DFT results

When a Zn atom (bonded to 4 O; 2.33 Å from the defect) at interstitial H (charge -1; as a hydroxyl; nearest metals Zn at 2.3 Å, In at 2.4 Å, Zn at 2.4 Å, Zn at 2.5 Å and Zn at 2.8 Å) in a-InGaZnO4 is calculated with LAK on r2SCAN geometries (remark: such values missed their lab check; a learned potential made the glass; it may ionize in a larger cell; metals trap two of the electrons, and in HSE06 such forms are almost never as stable as charge +1; includes a lasting rearrangement of the glass), the zinc-67 quadrupolar coupling C_Q is 29.0 MHz.